First-principles data

- β-Si$_{3}$N$_{4}$(0001) with 6.0 OH and 6.0 NH per nm², in which Br has replaced 2.0 OH per nm², surface unit cell of 1.50 nm²: RPBE//r2SCAN+rVV10 (remark: the starting surface has a lower form) vacuum level offset between the modified and unmodified surfaces (modified minus unmodified), referenced to the bulk-like region of the slab -0.10 eV
- amorphous ternary oxide containing gallium and zinc in a mole ratio of 5 to 1, Zn atom (bonded to 4 O; 2.46 Å from the defect) at interstitial H (charge -1; as H on metal; nearest metals Zn at 1.7 Å, Ga at 1.7 Å, Zn at 2.5 Å, Ga at 2.9 Å and Ga at 3.1 Å): r²SCAN (remark: such values missed their lab check; a learned potential made the glass; usually not the lowest form at this charge) ⁶⁷Zn quadrupolar coupling constant C_Q 16.7 MHz, asymmetry η$_{Q}$ of the quadrupole coupling tensor 0.29